First-principles data

| Crystal | Symmetry | Case | Method | Remark | Result |
|---|---|---|---|---|---|
| A15 Nb3Ge | - | Fe-on-Ge substitution, 1 out of 8 | AM05 | - | density of states N(E) averaged over approximately EF ± 0.4 eV 1.030 states/eV per atom |
| tetragonal francium potassium niobium oxide (FrK2NbO4) | #121 | (100) surface, 13.0-Å-thick slab | HISS | doubtful: it includes the strain energy of another functional's geometry | specific surface energy 0.3 J/m^2 |
| hexagonal intermetallic Ta2VCo3 | #194 | - | r2SCAN | - | V/N 13 Å^3/atom |
| rhombohedral intermetallic Y4PtZn2Al(11-20) | #166 | 9.9-Å-thick slab | r2SCAN+SOC | - | vacuum work function 3.4 eV |
| monoclinic intermetallic Ca3Ni2Sn4 | #12 | Sb-on-Sn substitution (9-fold site), 1 out of 16 | r2SCAN | - | density of states N(E) averaged over approximately EF ± 0.4 eV 0.492 states/eV per atom |
| LiB6C | Amm2 | neutral B vacancy (site 3 of 5), 64-atom cell | r2SCAN | - | average outward displacement of the defect's nearest neighbors 0.048 Å; maximum host-atom displacement 0.254 Å |
| hexagonal intermetallic ScIrGa(10-10) | #189 | 18.2-Å-thick slab | vdW-DF-C09 | doubtful: it includes the strain energy of another functional's geometry | specific surface energy 2.0 J/m^2 |
| tetragonal intermetallic Ta2Ru5Co | #123 | - | SevenNet-l3i5 (machine-learned potential) | - | heat of formation -0.2 eV/atom |
| tetragonal intermetallic RhAl8(001) | #139 | 7.9-Å-thick slab | PBEsol | doubtful | density of states N(E) averaged over approximately EF ± 0.2 eV 0.372 states/eV per atom |
| Sc2Ru3Al | Cmmm | (100) surface, 10.8 Å film | WC | doubtful: it includes the strain energy of another functional's geometry | specific surface energy 2.2 J/m^2 |
| Pd3AuSn6 | R-3m | - | PBEsol | without LO-TO splitting | highest optical phonon frequency at Γ 178 cm⁻¹ |
| rhombohedral intermetallic Ni3Ag3Sn2(11-20) | #166 | 8.7-Å-thick slab | PBEsol | - | density of states N(E) averaged over approximately EF ± 0.2 eV 0.550 states/eV per atom |
| tetragonal chromium molybdenum boride (CrMoB) | #125 | - | r2SCAN | - | a 5.325 Å; c 9.077 Å; crystal density 8.194 g/cc; mean nearest-neighbor separation 2.187 Å; mean interatomic distance between chromium and its 4 nearest neighbouring atoms 2.210 Å |
| CdAt2 | R-3m | - | HSE06+D3 | - | calculated E_gap 2.2 eV |
| tetragonal calcium gold silicide (CaAu2Si2) | #139 | (100) surface, 6.5-Å-thick slab | PBEsol | - | vacuum work function 4.2 eV |
| famatinite-type Cu3SbSe4 | - | Mg-on-Sb substitution, 1 out of 4 | r2SCAN+D3(BJ) | - | energy of substitution -1.9 eV |